Computed values

crystal & system & theory & remark & result \\
\hline
Al on Hf's site in a stack of amorphous HfO$_{2}$ between TaN(001) electrodes & 2.4 Å from the outermost atomic plane of the electrode at interface 1, coordinated by 1 N and 6 O, 8.0×10¹³ cm⁻² & LAK & one site in one model; includes another atom's leaving its site; includes a wider rearrangement of the stack; not checked against measurements & E$_{f}$ at the electrode Fermi level, relative to fcc Al and hcp Hf 0.00 eV \\
Hf site occupied by La in a stack of amorphous HfO$_{2}$ between two W(110) contacts with an extra 6.2 O per nm² & interface #2, 9.1 Å from the electrode's outermost atomic layer, in amorphous HfO$_{2}$, CN = 7 (O), 8.8×10¹³/cm² & r2SCAN meta-GGA & one site in one model; includes a wider rearrangement of the stack; not checked against measurements & formation energy at the electrode Fermi level, referenced to dhcp La and hcp Hf -1.23 eV \\
Mo(110)/m-HfO$_{2}$(010)/Mo(110) stack with an interstitial O & N = 9.4×10¹³ cm⁻², inside the electrode at 3.4 Å from interface 1 & r2SCAN meta-GGA & one site in one model; not checked against measurements & formation energy with E$_{F}$ at the electrode Fermi level, relative to O$_{2}$ molecules -0.77 eV \\
La at Hf's lattice site in an m-HfO$_{2}$(010) stack between TiN(001) electrodes & monoclinic HfO$_{2}$ region, 4.5 Å away from the last atomic plane of the electrode at interface 1, bonded to 6×O, 9.4×10¹³ cm⁻² & LAK & one site in one model; the defect moves or rebonds away from this site; includes a wider rearrangement of the stack; not checked against measurements & formation energy at the electrode Fermi level, referenced to dhcp La and hcp Hf -1.88 eV \\
Cl-for-C substitution in a monoclinic HfO$_{2}$(001) stack with Ti$_{3}$AlC(001) electrodes on both sides & 0.8 angstrom beneath interface no. 1 within the electrode, bonding partners 6 Ti, 7.5×10¹³ per square centimetre & HSE06 hybrid DFT & one site in one model; the defect moves or rebonds away from this site; includes a wider rearrangement of the stack; run without spin; not checked against measurements & formation energy at the electrode's Fermi level (against Cl2 molecules and graphite) 1.97 eV \\
N on O's site in a stack of amorphous Ta$_{2}$O$_{5}$ between TiN(001) electrodes & 2.1 Å from the outermost atomic plane of the electrode at interface 1, coordinated by 2 Ta and 1 Ti, 8.6×10¹³ cm⁻² & GGA-PBEsol & one site in one model; not checked against measurements & formation energy at the Fermi energy of the electrode, using N$_{2}$ and O$_{2}$ molecules as chemical potential references 2.64 eV \\
oxygen vacancy in a stack of a-Al$_{2}$O$_{3}$ between two TaN(001) electrodes & 2.1 Å from the outermost atomic plane of the electrode at interface 2, coordinated by 3 Al and 1 Ta, 8.0×10¹³ cm⁻² & r2SCAN meta-GGA & one site in one model; the defect moves or rebonds away from this site; not checked against measurements & formation energy with E$_{F}$ at the electrode Fermi level, relative to O$_{2}$ molecules 4.47 eV; ΔE$_{seg}$ of O from this site to the nearer interface (negative = favourable) -1.09 eV \\
an O vacancy in a stack of amorphous Al2O3 between Pt(111) electrodes & 5.6 Å from the electrode's outer plane at interface 1, in the amorphous Al2O3, at a site bonded to 4 Al, 9.9×10¹³ per cm² & LAK & one site in one model; the defect moves or rebonds away from this site; only metastable here; includes a wider rearrangement of the stack; a lone defect's would differ; run without spin; not checked against measurements & formation energy with E$_{F}$ at the electrode Fermi level, relative to O$_{2}$ molecules 2.19 eV; scavenging energy for moving this site's O to an interstitial site inside the electrode (negative = favourable) 3.07 eV; ΔE$_{seg}$ of O from this site to the nearer interface (negative = favourable) 1.27 eV \\
nitrogen vacancy in a stack of a-ZrO$_{2}$ between two TiN(001) electrodes & 4.2 angstrom beneath interface no. 1 within the electrode, bonding partners 6 Ti, 8.6×10¹³ per square centimetre & GGA-PBEsol & one site in one model; not checked against measurements & formation energy with E$_{F}$ at the electrode Fermi level, relative to N$_{2}$ molecules 2.65 eV \\
O-for-C substitution in a monoclinic HfO$_{2}$(001) stack with TaC(001) electrodes on both sides & 4.4 angstrom beneath interface no. 1 within the electrode, bonding partners 6 Ta, 7.5×10¹³ per square centimetre & r2SCAN meta-GGA & one site in one model; not checked against measurements & formation energy at the electrode's Fermi level (against O2 molecules and graphite) -2.63 eV \\
La on Si's site in a stack of amorphous SiO2 between TaN(001) electrodes with 4.0 more O per nm² & 3.7 Å from the electrode's outer plane at interface 1, in the amorphous SiO2, at a site bonded to 4 O, 8.0×10¹³ per cm² & r2SCAN meta-GGA & one site in one model; includes another atom's leaving its site; not checked against measurements & formation energy at the electrode's Fermi level (against double hcp La and Si) -2.81 eV \\
interstitial C in a stack of amorphous SiO$_{2}$ sandwiched between Ru(0001) electrodes, with an excess of 1.1 O per nm² & interface #1, 1.0 Å from the electrode's outermost atomic layer, 10.5×10¹³/cm² & LAK & one site in one model; not checked against measurements & formation energy at the electrode's Fermi level (against graphite) 0.19 eV \\
Si site occupied by La in a stack of amorphous SiO$_{2}$ between two Mo(110) contacts with an extra 1.8 O per nm² & interface #1, 8.7 Å from the electrode's outermost atomic layer, in amorphous SiO$_{2}$, CN = 4 (O), 8.9×10¹³/cm² & HSE06 hybrid DFT & one site in one model; includes a wider rearrangement of the stack; a lone defect's would differ; a hybrid's energy for a metal is a doubtful reference; not checked against measurements & formation energy at the electrode's Fermi level (against double hcp La and Si) 0.98 eV \\
a Ti vacancy in a stack of orthorhombic Hf0.5Zr0.5O2 between TiN(111) electrodes & in the electrode's outer plane at interface 1, at a site bonded to 3 N + 1 O + 1 Zr, 6.3×10¹³ per cm² & HSE06 hybrid DFT & one site in one model; the defect moves or rebonds away from this site; includes another atom's leaving its site; includes a wider rearrangement of the stack; run without spin; a hybrid's energy for a metal is a doubtful reference; not checked against measurements & formation energy at the electrode's Fermi level (against hcp Ti) 0.87 eV \\
F on O's site in a stack of amorphous SiO$_{2}$ between TiN(001) electrodes with 1.7 more O per nm² & 2.0 Å from the outermost atomic plane of the electrode at interface 1, coordinated by 2 Si and 1 Ti, 8.6×10¹³ cm⁻² & LAK & one site in one model; not checked against measurements & formation energy at the Fermi energy of the electrode, using F$_{2}$ and O$_{2}$ molecules as chemical potential references 0.46 eV \\
Pt(111)/m-HfO$_{2}$(010)/Pt(111) stack with an interstitial F & interface #1, 1.9 Å from the electrode's outermost atomic layer, 9.4×10¹³/cm² & HSE06 hybrid DFT & one site in one model; run without spin; not checked against measurements & formation energy with E$_{F}$ at the electrode Fermi level, relative to F$_{2}$ molecules -3.03 eV \\
F interstitial in a metal–insulator–metal stack of amorphous HfO$_{2}$ with Ru(0001) electrodes & interface #1, 2.1 Å from the electrode's outermost atomic layer, 10.5×10¹³/cm² & LAK & one site in one model; includes a wider rearrangement of the stack; far spins add noise; not checked against measurements & formation energy with E$_{F}$ at the electrode Fermi level, relative to F$_{2}$ molecules -4.67 eV \\
substitutional C_O in the a-Al$_{2}$O$_{3}$-based stack between W(110) electrodes, O excess 6.2 nm⁻² & 1.2 Å from the outermost atomic plane of the electrode at interface 1, coordinated by 1 Al and 3 W, 8.8×10¹³ cm⁻² & LAK & one site in one model; not checked against measurements & defect formation energy (DFE) at the electrode's E$_{F}$, w.r.t. C(graphite) and molecular O$_{2}$ 4.47 eV \\
interstitial H in a stack of amorphous HfO2 and amorphous SiO2 between TiN(001) electrodes with 1.7 more O per nm² & 10.4 Å from the electrode's outer plane at interface 2 (with the amorphous SiO2) and 0.5 Å from the boundary between the oxides, in the amorphous SiO2, 8.6×10¹³ per cm² & HSE06 hybrid DFT & one site in one model; includes a wider rearrangement of the stack; only one void was searched; not checked against measurements & formation energy with E$_{F}$ at the electrode Fermi level, relative to H$_{2}$ molecules 0.35 eV \\